When MgSc$_{3}$Pt$_{2}$ (P4/mmm) is calculated with SevenNet-0 (machine-learned potential) (remark: doubtful: it relaxed to a cell whose proportions differ from the given one's by over 8%), the Voigt–Reuss–Hill shear modulus is 16.70 GPa, the Young's modulus E in the Hill approximation is 46.56 GPa, the elastic constant C$_{11}$ is 92.14 GPa, the elastic constant C$_{12}$ is 66.14 GPa, the elastic constant C$_{13}$ is 66.36 GPa and the elastic constant C$_{33}$ is 78.32 GPa. When Ba$_{3}$LaCu$_{4}$ (P4/mmm) is calculated with PET-OMat-S (machine-learned potential), the Voigt–Reuss–Hill shear modulus is 11.23 GPa, the Young's modulus E in the Hill approximation is 29.78 GPa, the elastic constant C$_{11}$ is 43.23 GPa, the elastic constant C$_{12}$ is 22.71 GPa, the elastic constant C$_{13}$ is 19.23 GPa and the elastic constant C$_{33}$ is 47.80 GPa. We ran SevenNet-l3i5 (machine-learned potential) on RuRh$_{2}$Al$_{3}$ (P$\bar{3}$m1) and found that its Voigt–Reuss–Hill shear modulus is 69.45 GPa, its Young's modulus E in the Hill approximation is 186.5 GPa, its elastic constant C$_{11}$ is 297.2 GPa, its elastic constant C$_{12}$ is 156.7 GPa, its elastic constant C$_{13}$ is 144.2 GPa and its elastic constant C$_{33}$ is 290.2 GPa. When VNO$_{2}$F$_{6}$ (C2/m) is calculated with SevenNet-l3i5+D3(BJ) (machine-learned potential) (remark: doubtful: it relaxed to a cell whose proportions differ from the given one's by over 8%), the Voigt–Reuss–Hill shear modulus is 6.66 GPa, the Young's modulus E in the Hill approximation is 16.97 GPa and the ν$_{H}$ is 0.273. We ran DFT-PBEsol on CaLaLiSSe$_{2}$ (Cmcm) and found that its Voigt–Reuss–Hill shear modulus is 18.83 GPa, its Young's modulus E in the Hill approximation is 49.90 GPa, its ν$_{H}$ is 0.325, its polycrystalline longitudinal elastic wave velocity v$_{l}$ is 4.072 km s⁻¹ and its polycrystalline shear wave velocity is 2.074 km s⁻¹. We ran PET-OMat-S (machine-learned potential) on Sc$_{4}$TiAsTe$_{2}$ (P2/m) (remark: not the ground state) and found that its Voigt–Reuss–Hill shear modulus is 20.68 GPa, its Young's modulus E in the Hill approximation is 55.63 GPa, its ν$_{H}$ is 0.345, its polycrystalline longitudinal elastic wave velocity v$_{l}$ is 4.258 km s⁻¹, its polycrystalline shear wave velocity is 2.070 km s⁻¹ and its Debye temperature from elastic constants is 240.1 K. When C$_{13}$H$_{6}$F$_{4}$O$_{4}$Se (P2$_{1}$2$_{1}$2$_{1}$) is calculated with r2SCAN+D3(BJ), the Voigt–Reuss–Hill shear modulus is 5.27 GPa, the Young's modulus E in the Hill approximation is 13.78 GPa and the ν$_{H}$ is 0.308. We ran MACE-MPA-0 (machine-learned potential) on trigonal Hg6SSeTe4 (P3m1, no. 156) and found that its Voigt–Reuss–Hill shear modulus is 13.25 GPa, its Young's modulus E in the Hill approximation is 35.43 GPa, its elastic constant C$_{11}$ is 56.73 GPa, its elastic constant C$_{12}$ is 31.55 GPa, its elastic constant C$_{13}$ is 22.35 GPa and its elastic constant C$_{33}$ is 60.53 GPa. We ran PET-OMat-S (machine-learned potential) on Ta$_{3}$W$_{2}$Nb (Cmmm) and found that its Voigt–Reuss–Hill shear modulus is 45.17 GPa, its Young's modulus E in the Hill approximation is 126.6 GPa, its ν$_{H}$ is 0.401, its polycrystalline longitudinal elastic wave velocity v$_{l}$ is 4.146 km s⁻¹, its polycrystalline shear wave velocity is 1.685 km s⁻¹ and its Debye temperature from elastic constants is 218.9 K. We ran Stillinger-Weber (force field) on tetragonal Zn4SSeTe2 (I-42m) and found that its Voigt–Reuss–Hill shear modulus is 32.87 GPa, its Young's modulus E in the Hill approximation is 87.01 GPa, its elastic constant C$_{11}$ is 121.9 GPa, its elastic constant C$_{12}$ is 73.37 GPa, its elastic constant C$_{13}$ is 62.68 GPa and its elastic constant C$_{33}$ is 103.7 GPa. We ran MACE-MPA-0 (machine-learned potential) on SrMg2Zn6 (Immm) and found that its Voigt–Reuss–Hill shear modulus is 17.62 GPa, its Young's modulus E in the Hill approximation is 45.60 GPa, its ν$_{H}$ is 0.294, its polycrystalline longitudinal elastic wave velocity v$_{l}$ is 3.609 km s⁻¹, its polycrystalline shear wave velocity is 1.950 km s⁻¹ and its Debye temperature from elastic constants is 234.7 K. When Pb3F4Br2 (P-3m1) is calculated with DFT-r2SCAN, the Voigt–Reuss–Hill shear modulus is 10.11 GPa, the Young's modulus E in the Hill approximation is 26.47 GPa, the elastic constant C$_{11}$ is 52.88 GPa, the elastic constant C$_{12}$ is 21.63 GPa and the elastic constant C$_{13}$ is 13.11 GPa.